Computed values

Calculations on rhombohedral Sb with rVV10 yield a longitudinal acoustic velocity (vL) of 3.26 km s⁻¹, a transverse elastic wave velocity of 1.92 km s⁻¹ and a Debye temp. of 188 K. In experiments on it, the longitudinal speed of sound is 3140 m/s, or 3.14 km/s (α-As type), the transverse speed of sound is 1800 m/s (α-As type) and the Debye temperature is 201 K (rhombohedral, mean characteristic temperature).